Computed values

GaCu4Y (Cmmm), neutral Y self-interstitial, supercell of 36 atoms by DFT-PBEsol -> density of states within about 0.4 eV of the Fermi level 0.436 states/eV per atom
YbH2O2Cl(010) surface (P21/m), 7.0 Å thick film by DFT-r2SCAN (remark: doubtful: the average over energy may be far from the value at the Fermi level itself, and can even change the other way) -> density of states within about 0.2 eV of the Fermi level 1.953 states/eV per atom
Al4Mn8TiTa3 (Pm-3m) by DFT-PBEsol -> density 9.137 g/cm³, mean distance to the nearest neighbour 2.555 Å, lattice constant a 5.914 Å, mean distance from Ti to its 8 nearest neighbours 2.550 Å, mean distance from Ta to its 8 nearest neighbours 2.565 Å
SrCuAs (P-6m2), (11-20) surface, 10.4 Å film by DFT-HSE06 (remark: doubtful: this k-mesh is coarse for a metal) -> ionization potential 3.57 eV
PdNiGe (P4/nmm), Si substituting for Ge, 1 in 8 by r²SCAN+SOC (remark: doubtful: it includes the strain energy of another functional's geometry) -> substitution energy -0.63 eV
GaAu2BaGe(100) surface (P4/nmm), 9.2 Å thick film by DFT-PBEsol -> density of states within about 0.2 eV of the Fermi level 0.554 states/eV per atom
AlPtRuTi(110) surface (P4mm), 6.6 Å thick film by DFT-HSE06 (remark: doubtful: it includes the strain energy of another functional's geometry) -> surface energy 1.83 J/m²
TiZr2GeO8 (P1) by HISS -> calculated widest gap near the Fermi level 5.546 eV, calculated gap between filled and empty levels 5.546 eV